First-principles data

TASK gives Ga-on-Hf substitutional defect near the amorphous HfO₂/amorphous InGaZn₄O₇ heterointerface (6.0 Å into the amorphous HfO2 from interface 2, at a site bonded to 6 O) (remark: one site in one model; involves a charge at which the stack's own anions bond to each other; not converged with the cell's size; the same calculation in HSE06 missed its lab check) a Hubbard U of the defect level, U_eff, with q = +2 as the middle charge state of 0.20 eV. r2SCAN predicts that an O atom (bonded to 1 In and 3 Zn; 2.62 Å from the defect) at an O vacancy holding one H (charge -1; as H on metal; the missing O was bonded to 2 In and 2 Zn; nearest metals Zn at 1.7 Å, Zn at 2.0 Å, In at 2.1 Å, In at 2.1 Å and In at 3.1 Å) in amorphous In-Ga-Zn oxide (In:Ga:Zn = 1:1:2) (remark: such values missed their lab check; a learned potential made the glass; it may ionize in a larger cell; metals trap two of the electrons, and in HSE06 such forms are almost never as stable as charge +1) has a ¹⁷O quadrupolar coupling constant C_Q of 1.23 MHz and a quadrupolar asymmetry parameter ηQ of 0.42. transition-state theory with Eckart tunneling on ωB97M-V//ωB97X-D3(BJ) gives the exchange reaction InF₃(g) + SiCl₄(g) → InClF₂(g) + SiCl₃F(g) (remark: not checked against measurements; part of the path wasn't followed, so the barrier may be higher; overstated, as the saddle lies below the reactants) a log10(k∞/k_coll) at 100 °C of -1.4, a log10(k∞/k_coll) at 200 °C of -2.1, a log10(k∞/k_coll) at 300 °C of -2.6 and a log10(k∞/k_coll) at 400 °C of -2.9. rev-vdW-DF2 gives H₂ adsorbed on a silicon-terminated CoSi₂(111) slab precovered with 10.8 hydrogen atoms per nm² (1.12 nm² cell) a net Bader charge of the adsorbate of -0.01 e, a work function change upon adsorption, ΔΦ of 0.00 eV and a highest harmonic vibrational frequency of the adsorbate of 4272 1/cm. rev-vdW-DF2 gives an ordered monolayer of the carboxylic acid C12H25NO2 (R-COOH → RCOO* + ½ H2, R = 11-aminoundecyl) on clean RuAl(110) (5.32 molecules per nm², 2 per cell) (remark: this kind of calculation missed its lab check; r2SCAN+rVV10's magnetism here may be an artefact; such tilts were far too large) a tail tilt ⟨θ⟩ from the surface normal of 26 degrees. harmonic transition-state theory on RPBE//rev-vdW-DF2 predicts that the bond-breaking step CH₂CCHNCH* → CH₂CCHN* + CH* on the Al/Cu-terminated (101) slab of θ-CuAl₂ (remark: the surface itself rearranges) has a log10 of the forward rate coefficient in s⁻¹ at 200 °C of -1.9, a log10 of the forward rate coefficient in s⁻¹ at 300 °C of 0.8, a log10 of the forward rate coefficient in s⁻¹ at 400 °C of 2.7 and a log10 of the reverse reaction rate per site in s⁻¹ at unit coverages and 300 °C of 0.7. r2SCAN-D4/SMD//B3LYP-D4 with no outer waters predicts that the aqueous conversion of [VF2(OH)2(H2O)2]⁻ (distorted octahedral, triplet) to [VF2(OH)2(H2O)]⁻ (trigonal bipyramidal, triplet) (balanced by liquid water) (remark: not checked against measurements) has a standard Gibbs free energy change at 25 °C of -10.4 kJ/mol. optB86b-vdW on r2SCAN geometries predicts that dissolved Ag in TiSi (space group Pnma) (rich limits set by the pure elements or spontaneous vacancies, ignoring other compounds) (remark: not checked against measurements) has an equilibrium Ea for interstitial diffusion from the ground-state site, Ti-rich of 5.77 eV and an equilibrium Ea for interstitial diffusion from the ground-state site, Si-rich of 4.86 eV. rev-vdW-DF2 predicts that Nb in place of one Si atom 3.1 Å below the Ni-terminated δ-Ni2Si(100) surface (axes b < a < c) (remark: this method missed its lab check on pure metals; reference state: metastable, as a structure with a displaced host atom lies lower) has an energy of the impurity at this site relative to the same kind of site 3.5 Å deep (negative means more stable here) of -0.01 eV. HISS predicts that a Si dangling bond with O_3 back-bonding and an added F, near the SiO₂-on-Si(001) interface of model 2 (2.6 Å into the amorphous SiO2 from interface 1) (remark: one site in one model; the site was built around H, so may be tight; a lower structure may be missing; not checked against measurements) has a passivation energy E_pass vs. molecular F₂ (EF = Ev + Eg/2 of Si, exothermic if negative) of -6.48 eV and a defect passivation energy with HF as the reactant and 1/2 H₂ as the byproduct (Fermi energy at the center of the silicon bandgap, negative if exothermic) of -3.44 eV. r2SCAN ΔSCF on r2SCAN+rVV10 geometries gives a Ru atom (bonded to 10 C) of intact adsorbed Ru(EtCp)2 on hydroxylated m-ZrO₂(1̄11) slab with 4.5 bridge-bonded OH per nm² of surface (coverage 0.75 per nm²) (remark: its lab check passed, but had no case like this; its calibration, in a metal, may not carry over; less sure for a transition metal in a compound) a Ru 3d5/2 core-level binding energy (CLBE, from the surface's pre-adsorption vacuum level, aligned to one measured peak) of 285.04 eV. PBEsol on HSE06 geometries gives the S_N–v_Ga center in hexagonal GaN (charge 0, spin 1, about C1 symmetry, nucleus: S with 3 Ga at 2.25 to 2.29 Å, part of the defect, 3.07 Å from the atom with the most spin) a ³³S quadrupolar coupling constant CQ of 6.23 MHz and a Voronoi atomic spin population ρ of 0.050 electrons. HSE06 predicts that the oxygen-vacancy–hydrogen complex near the interface of m-HfO₂(001) grown on a-SiO₂ (2.5 Å into the monoclinic HfO2 from interface 1) (remark: one site in one model; not checked against measurements) has an energy released on binding a free H atom, with the defect in charge state 0 both before and after of 2.39 eV. DD-PBE0 predicts that the V_O+H complex in a-SnZnO with Sn:Zn = 1:2 (mean over sites) (remark: a learned potential made the glass; not checked against measurements; some of its traps are shallow in r2SCAN, and may ionise in a larger cell) has a (1+/1−) charge transition level below the CBM of -0.14 eV and a depth of the ε(+1/-1) transition level below the CBM, after any downhill hop at each charge of -0.26 eV. RPBE on r2SCAN geometries predicts that vacancy-assisted La migration in RhAl (space group #221) (on Al's site, paired with a vacancy of Al) (remark: not checked against measurements; an upper bound; activation energies built on it missed their lab check) has a migration barrier in all three dimensions of 1.92 eV and an E_saddle,max (solute hops) − E_min (solute–vacancy pair) of 0.20 eV. BEEF-vdW on rev-vdW-DF2 geometries predicts that an ordered monolayer of the thiol C11H22S (R-SH → RS* + ½ H2, R = undec-10-enyl) on pristine Ag(111) (5.56 molecules per nm², 2 per cell) (remark: not checked against measurements; without the metal adatoms that real thiolates bind) has a ΔE_rxn per molecule (vs uncoated surface + gas, negative if favourable) of -0.70 eV. HSE06 ΔSCF on r2SCAN geometries predicts that a Zn atom (neighbours O at 1.94, 2.04 and 2.05 Å; H at 1.61 Å; nearest metal Zn at 3.05 Å; 1.61 Å from the defect) at two interstitial H from a split H2 (charge 0; as one H on metal and a hydroxyl; the metals nearest to either H are Zn at 1.6 Å, Zn at 2.4 Å, Zn at 2.4 Å, Zn at 2.5 Å and In at 2.6 Å) in a-In-Zn-O (cation ratio In:Zn = 1:2) (remark: not checked against measurements; a learned potential made the glass) has a zinc 2p core-level binding energy minus its mean value in the film without defects of -0.21 eV. r2SCAN gives the S-doped Σ7 (0001) twist grain boundary of hcp Ru (substituting for Ru, 0.75 solute atoms per nm²) a shortest sulfur-ruthenium distance of 2.29 Å, a Bader charge of the S solute of -0.57 e and a Δδn (normal expansion, relative to clean GB) of -0.01 Å. r2SCAN+rVV10 with HSE06 band edges predicts that Au_Hf in 1T-HfS₂ (space group #164) (with the pure elements as reservoirs) (remark: not checked against measurements) has a formation energy with the Fermi level at midgap of 6.74 eV and a favoured charge state with the Fermi energy at the middle of the band gap of -1 e. r2SCAN+rVV10 on rev-vdW-DF2 geometries gives an ordered monolayer of the phosphonic acid C12H27O3P (R-PO(OH)2 → RPO3H* + H*, R = dodecyl, H* on a surface anion) on clean AlN(101̄0) (2.59 molecules per nm², 2 per cell) (remark: not checked against measurements; protons moved, so the layer isn't quite the equation's product) a ΔE_rxn per molecule (vs uncoated surface + gas, negative if favourable) of -7.69 eV. r2SCAN gives an O atom (bonded to 2 In and 1 Zn; to 2 In and 2 Zn without the defect; 2.38 Å from the defect) at an O vacancy (charge 0; the missing O was bonded to 3 In and 1 Zn; nearest metals In at 1.6 Å, Zn at 1.8 Å, In at 2.0 Å, In at 2.9 Å and In at 3.7 Å) in a-In-Zn-O (cation ratio In:Zn = 2:1) (remark: not checked against measurements; a learned potential made the glass; includes a lasting rearrangement of the glass; with the core hole its sign may differ) an O 1s binding energy shift without final-state effects, relative to the O average in the defect-free film of -0.02 eV and a ΔEB(O 1s, initial state) with respect to the same site in the defect-free cell of -0.03 eV. PBEsol ΔSCF on r2SCAN geometries predicts that S on O's site next to Sr on Hf's site in monoclinic HfO2 (space group P21/c) (charge -2, on the O site with 3 Hf at 2.04 to 2.14 Å, atom: Sr with 6 O at 2.28 to 2.51 Å and 1 S at 2.77 Å, part of the defect) (remark: such values missed their lab check, which had only other elements) has a Sr 3d core-level shift with respect to Sr_Hf in the -2 charge state of 0.15 eV. PW6B95-D3(BJ)//ωB97X-D3(BJ) (ωB97X-V for some structures) predicts that the reactant complex of the gas-phase protolysis Ni(acac)2 + HCOOH → Ni(HCOO)(acac) + Hacac (triplet; Hacac: acetylacetone (enol), acac: acetylacetonate) (remark: not checked against measurements; a ground state's spin is unsure) has a relative enthalpy at 298 K (vs. separated reactants) of -70.6 kJ/mol. r2SCAN predicts that Ti₅Si₃ (space group #193) (Mn5Si3-type structure, in shear on (01-10) along [2-1-10], other stresses relaxed) (remark: this method missed its lab check; run without spin, though a magnetic state lies lower at the highest stress) has a theoretical strength in shear τth (first local maximum of the Cauchy stress) of 22.0 GPa and a ratio of ideal shear strength to shear modulus of 0.241. r2SCAN with HSE06 band edges gives Re_Zr in HfZrO₄ (space group #2) (an ordered alloy, in the growth that favours it most, with chemical potentials relative to the elements of 0 eV for Re and -6.31 eV for Zr) (remark: an unsure finite-size correction; not checked against measurements) a formation energy E_f of the defect with charge -4 for a Fermi level at the top of the valence band of 20.02 eV and a formation energy E_f of the defect with charge -5 for a Fermi level at the top of the valence band of 24.85 eV. r2SCAN+rVV10 on rev-vdW-DF2 geometries gives an ordered monolayer of the carboxylic acid C7H6O2 (R-COOH → RCOO* + H*, R = phenyl, H* on a surface anion) on bare β-Ga2O3(010) (remark: not checked against measurements; the uncoated surface has a lower, rebuilt form; a small difference, which magnifies errors) a reaction energy per additional molecule as coverage goes from 1.46 to 2.91 nm⁻² (negative if favourable) of -2.8 eV and a reaction energy per additional molecule as coverage goes from 2.91 to 4.37 nm⁻² (negative if favourable) of -2.6 eV. LAK on r2SCAN geometries gives GaSb (F-43m) at a substitutional B doping level of 5.5×10²⁰ cm⁻³ (Ga-site dopant fraction x = 3.12%) (periodic array of neutral dopants, at the undoped r2SCAN+rVV10 lattice, no spin-orbit coupling) (remark: not checked against measurements) a L-valley energy relative to the conduction band minimum in the undoped host of 0.126 eV, a change in L-valley energy upon doping, measured from the conduction band edge of 0.032 eV, an energy of the Δ valley (0.81 of the way from Γ to X) above the conduction band minimum in the undoped host of 0.455 eV and a shift in CB valley position relative to EC after doping, at 0.81 of the distance from the zone center to X of 0.063 eV. r2SCAN predicts that MgZnO₂:Sn (space group Pmc2₁) with Sn substituting 12.5% of Zn, [Sn_Zn] = 2.6×10²¹ cm⁻³ (ordered alloy, periodic array of neutral dopants, at the undoped r2SCAN lattice, no spin-orbit coupling) (remark: not checked against measurements; the host is distorted throughout the cell) has a Sn p level centre in the conduction band, measured from the valence-band maximum of 5.42 eV, a bottom of the Sn p level in the conduction band (above the valence band edge) of 4.77 eV, an upper edge of the Sn p states within the conduction band, referred to the VBM of 6.94 eV, a filling of the Sn p level in the conduction band of 0.0 % and a share on Sn of the Sn p level in the conduction band of 31 %. HSE06 predicts that the B_Si–Mg_Si center in β-Si₃N₄ (space group #176) (charge 0, spin 1/2, about C1 symmetry, nucleus: N with 1 N at 1.44 Å, 1 Si at 1.85 Å and 1 Mg at 2.06 Å, with the most spin) has a nitrogen-14 hyperfine interaction tensor eigenvalue closest to zero of -2.45 MHz, a principal component of A(¹⁴N) with the second-largest magnitude of -3.47 MHz, a ¹⁴N HFC tensor principal value of greatest magnitude of 113 MHz and a core contribution to A_iso(¹⁴N) of -38.5 MHz. PBEsol ΔSCF on r2SCAN+rVV10 geometries predicts that an N atom (in C6H20N4Ta; bonded to 2 C and Ta; one of 2 alike) of the adsorbed product of the step O-Ta(NMe2)4* + NH3 → O-Ta(NH2)(NMe2)3* + HNMe2 (earlier: Ta(NMe2)5 binds at O-H and loses NMe2 as HNMe2) on (101) face of alpha-cristobalite SiO₂ carrying 4.9 hydroxyls per square nanometre as single silanols (coverage 0.61 per nm²) (remark: its lab check passed, but had no case like this; the product may have lower forms) has a N 1s core-level binding energy (CLBE, from the surface's pre-adsorption vacuum level, aligned to one measured peak) of 403.86 eV. r2SCAN+rVV10 predicts that the band of the symmetric N-C stretch of CH3 bonded to N (mixed with the rock of CH3 bonded to N; the higher in wavenumber of 2 such; 2 modes per cell) at the reacting site after the step HfCp(NMe2)3 → Hf(C5H5)(NMe2)2* + NMe2* on bare Si(100), with buckled dimers (p(2×2)) (1.2 nm² cell) (remark: the product may have lower forms) has an intensity-weighted mean harmonic frequency of 972 1/cm and a harmonic freq. (deuterated, H → D) of 834 1/cm. HSE06 on r2SCAN geometries predicts that a Zn atom (bonded to 4 O; 3.68 Å from the defect) at an O vacancy holding one H (charge -1; as H on metal; the missing O was bonded to 1 Ga and 3 Zn; nearest metals Zn at 1.5 Å, Ga at 1.7 Å, Zn at 2.0 Å, Zn at 2.3 Å and Ga at 3.5 Å) in amorphous phase of In-Ga-Zn-O with 1:3:6 cation stoichiometry (remark: such values missed their lab check; a learned potential made the glass; metals trap two of the electrons, and in HSE06 such forms are almost never as stable as charge +1) has a ⁶⁷Zn quadrupolar coupling constant C_Q of 28.9 MHz.